Simulation summary

According to SevenNet-l3i5+D3(BJ) (machine-learned potential), trigonal Al1 As2 Ga1 (P3m1) has a formation energy of -0.37 eV per atom.
At the r2SCAN+rVV10 level, hexagonal S4 V1 W1 (P-6m2) shows a formation energy of -1.06 eV per atom.
According to PBEsol+D3(BJ), MgCd2HgSe4 (Pmm2) (remark: doubtful: it includes the strain energy of another functional's geometry) has a formation energy of -0.54 eV per atom.
According to LDA, monoclinic Bi2 Sb4 Se6 Te3 (C2/m) has a formation energy of -0.19 eV per atom.
At the SevenNet-0 (machine-learned potential) level, tetragonal Ge1 O4 Ti1 (I4<sub>1</sub>/a) shows a formation energy of -2.26 eV per atom.
At the GGA-PBE level, monoclinic Pd1 Si2 Ti1 (P2<sub>1</sub>/m) (remark: doubtful: it includes the strain energy of another functional's geometry) shows a formation energy of -0.49 eV per atom.
At the SevenNet-0 (machine-learned potential) level, SnGe3 (R3m) shows a formation energy of 0.04 eV per atom.
At the GGA-PBEsol level, trigonal Hf1 N3 Ti1 V1 (P3m1) shows a formation energy of -1.66 eV per atom.
At the LDA level, marcasite-type FeP<sub>2</sub> (remark: doubtful: it includes the strain energy of another functional's geometry) shows a formation energy of -0.75 eV per atom. In experiments on it, the formation enthalpy is -52.8 kcal/mol (298 K).
According to MACE-MPA-0 (machine-learned potential), MnFeB2 (Pmc21) has a formation energy of -0.46 eV per atom.
At the MACE-MPA-0 (machine-learned potential) level, triclinic Ge2 Mg4 N8 Si1 Sn1 (P1) shows a formation energy of -0.72 eV per atom.
According to PBE+D3(BJ), rhombohedral As1 In2 P1 (R3m) (remark: doubtful: it includes the strain energy of another functional's geometry) has a formation energy of -0.17 eV per atom.